Simulation summary

| Formula | Space group | Case | Method | Remark | Defect formation energy [eV] |
|---|---|---|---|---|---|
| InGa3P3As | P3m1 | neutral As-on-Ga antisite (next to 3 As and 1 P), 32-atom cell, from the pure elements | PBEsol | - | 1.99 |
| CoNi₃Si₈ | C2/m | V_Si (q = 0) defect (site 1 of 4), 36-atom simulation cell, with respect to the elemental phases | LDA | doubtful: it includes the strain energy of another functional's geometry | 1.76 |
| NbO₆Sr₂Ti | P4/mmm | V_O (q = 0) defect (next to 2 Ti), 30-atom simulation cell, with respect to the elemental phases | r²SCAN | - | 6.56 |
| Ge₃O₈Si | C2/m | V_Ge (q = 0) defect (site 1 of 2), 48-atom simulation cell, with respect to the elemental phases | SevenNet-0 (machine-learned potential) | - | 11.53 |
| MgBe4Au3 | R3 | neutral Mg vacancy, 32-atom cell, from the pure elements | PBE | - | 1.17 |
| Co2PtNi | Pmmm | neutral C interstitial, 32-atom cell, from the pure elements | PET-OMat-S (machine-learned potential) | - | 1.27 |
| Ti2Ga | P63/mmc | neutral Ti vacancy (11-fold site), 36-atom cell, Ti-rich | PBEsol | - | 1.98 |
| GaPb3 | P63/mmc | neutral Pb-on-Ga antisite, 24-atom cell, Ga-rich | PBE | - | -0.25 |